clean W(110) surface, Mg atom (bonded to 2 C, and to 4 W of the surface) of intact adsorbed MgCp2, surface concentration Γ = 0.88 nm⁻² | RPBE ΔSCF on r2SCAN+rVV10 geometries (remark: not checked against measurements; partly dissociated, with a bond stretched by over 18%) | core-level Mg 2p3/2 binding-energy shift (relative to Mg bonded to 10 C in gaseous MgCp2, after adding the adsorbate-free surface's work function): -2.06 eV
clean MgO(100), surface Mg atom (bonded to 5 O, and to F of the adsorbate; 2.2 Å below the adsorbate-free surface's top heavy atom; one of 2 alike) beside reacted hexafluorobutadiene (split into C4F5 (on Mg and O) and F (on Mg)), surface concentration Γ = 0.71 nm⁻² | HSE06 ΔSCF on r2SCAN+rVV10 geometries (remark: its lab check passed, but had no case like this; other products may be lower) | Mg 2p3/2 CLS relative to the substrate component: 0.41 eV
dehydrated a-SiO2 (strained, exposed Si sites, 1.4 free OH nm⁻²), Mg atom (bonded to 6 C, and to O of the surface) of intact adsorbed MgCp2, surface concentration Γ = 0.69 nm⁻² | PBEsol ΔSCF on r2SCAN+rVV10 geometries (remark: not checked against measurements; one small patch, and a learned potential made the glass; the surface is metastable, as it has a lower form; partly dissociated, with a bond stretched by over 18%; at best metastable, as a reacted form is lower) | chemical shift of the Mg 2p3/2 binding energy relative to Mg bonded to 10 C in gaseous MgCp2: 0.57 eV